DFT results

MoCo2Zn [Fm-3m]
functional: DFT-r2SCAN
V/N: 12.3 A^3/atom

tetragonal La₂YGaO [P4/mmm, No. 123]
functional: DFT-r2SCAN
La 5d PDOS at E_F (states/eV/La atom): 0.84
La 4f PDOS at E_F (states/eV/La atom): 0.12
Y 4d PDOS at E_F (states/eV/Y atom): 0.75
Ga 4s PDOS at E_F (states/eV/Ga atom): 0.010
Ga 4p PDOS at E_F (states/eV/Ga atom): 0.22
O 2p PDOS at E_F (states/eV/O atom): 0.064

tetragonal ScNi₅Al₄ [P4/mmm, No. 123]
functional: DFT-r2SCAN
Sc 3d PDOS at E_F (states/eV/Sc atom): 0.63
Ni 3d PDOS at E_F (states/eV/Ni atom): 0.55
Al 3p PDOS at E_F (states/eV/Al atom): 0.26

tetragonal ZrTi₂CuN [P4/mmm, No. 123]
functional: DFT-r2SCAN
bare conduction-electron plasma energy E_p: 2.99 eV
minimum Drude plasma frequency over polarization directions: 2.90 eV
energy of the lowest plasmon mode: 14.25 eV
solar absorptance of an opaque sample: 47 %
visible transmittance T_vis at a film thickness of 10 nm: 25 %
hyperbolic bandwidth: 0.00 eV